DFT results

## ScRhAuSn (No. 119)
DFT (r2SCAN) results
volume: 17.9 Å³ per atom

## Mg2GeTe4 (I-42m)
DFT (PBEsol) results
bulk modulus: 22 GPa

## Ti4CoCu (No. 123), (110) biaxial strain, ε = +0.5%
DFT (r2SCAN) results
volume: 14.9 Å³ per atom

## Cd2LaPt (No. 63)
DFT (PBEsol) results
volume: 22.5 Å³ per atom

## Fe2TeS6 (No. 136)
DFT (r2SCAN) results
density of states within about 0.4 eV of the Fermi level: 0.430 states/eV per atom
spin polarisation near the Fermi level: 13.03 %
largest spin moment on one atom: 2.767 μB

## CuGa2PS2 (No. 119), uniaxial strain ε = +4.5% along [001]
DFT (LDA) results
theoretical smallest direct gap: 0.406 eV

## AuGe4 (No. 68)
DFT (r2SCAN) results
density: 8.495 g/cm³
mean distance to the nearest neighbour: 2.622 Å
lattice constant a: 6.008 Å
lattice constant b: 10.76 Å
lattice constant c: 5.897 Å
mean distance from the Ge site to its 4 nearest neighbours: 2.661 Å

## Au3Mg (I4/mmm), +2% uniaxial strain along [001], other dimensions held
hybrid DFT (HSE06) results
density of states within about 0.2 eV of the Fermi level: 0.250 states/eV per atom
mean Fermi velocity: 13.84 10⁵ m/s
energy relative to the unstrained cell: 3.189 meV/atom
uniaxial stress, positive in tension: 2.822 GPa

## VSb3Se8 (R-3m)
r²SCAN+D3(BJ) results
net magnetic moment: 0.16 μB per atom

## pseudobrookite-type Al2TiO5, uniaxial strain ε = +2% along [001]
DD-r²SCANH results
theoretical smallest direct gap: 5.986 eV

## NaSnF2I (No. 11)
DFT (PBEsol) results
volume: 22.7 Å³ per atom

## NaSbO3 (Cmcm), +2% uniaxial strain along [010]
optB88-vdW results
mean electron effective mass: 0.46 electron masses

## Ni2AuCuIn8 (No. 89)
HSEsol results
density of states within about 0.4 eV of the Fermi level: 0.348 states/eV per atom

## HfTaW2Ge2 (No. 99)
DFT (r2SCAN) results
density: 14.37 g/cm³
mean distance to the nearest neighbour: 2.670 Å
lattice constant a: 3.761 Å
lattice constant c: 7.127 Å
mean distance from the W site to its 8 nearest neighbours: 2.686 Å

## MgLa2FeO6 (No. 12), P = 4 GPa
DFT (PBEsol) results
theoretical band gap: 0.00 eV

## Cu2MoCl6 (No. 148), (0001) biaxial strain, ε = +0.75%
PBEsol+DMFT results
remark: doubtful: the run may have ended in a false, metastable or unconverged electronic or spin state
largest lasting moment of a d shell in the paramagnet: 2.085 μB
largest instantaneous moment of a d shell: 2.548 μB